According to r²SCAN, W at the metal/ceramic-type coincidence boundary joining Rh(111) to the Si-terminated (111) face of 3C-SiC (one solute atom per 0.75 nm², matched at 4:3 surface cells, rotated by 30°, SiC strained by 0.7% and 0.7%) (remark: not checked against measurements; an idealized interface, with no sites tried inside the SiC) has a segregation energy at the most stable site, relative to a substitutional site in bulk Rh (negative = favorable segregation) of -0.07 eV.
At the r2SCAN with semicore states level, an O atom (bonded to 3 In and 1 Ga at 1.91 to 2.29 Å) in amorphous In-Ga oxide (In:Ga = 3:1) (defect-free, quenched sample 2) (remark: such values missed their lab check; a learned potential made the glass) shows a ¹⁷O C_Q of -2.44 MHz.
According to ωB97M-V/C-PCM//B3LYP-D4, the aqueous cleavage of the Si-H bond of Si(OSiH3)(SiH3)(OH)-H (a cluster model of silicon with oxygen) by OH⁻ (3 further explicit waters, etchant at 1 mol/L, associative path) (remark: this method missed its lab check; the change with temperature is unreliable) has a log10 of the Eyring rate constant per bond (s⁻¹) at 80 °C and 1 M etchant of 6.9.
According to r2SCAN+rVV10//rev-vdW-DF2, the reaction Al(hfac)(CH3)2* → Al(hfac)(CH3)* + CH3* on Rh(111) (hfac: hexafluoroacetylacetonate) (remark: the same calculation in rev-vdW-DF2 missed its lab check; a bond is so stretched that an adsorbate may be little more than its pieces; the barrier may be far too high, as the path may not begin at the reactant's lowest pose; the path may not begin at the reactant's pose; the slab's lower magnetic state isn't used) has a reaction barrier measured from the adsorbed reactant of 0.35 eV.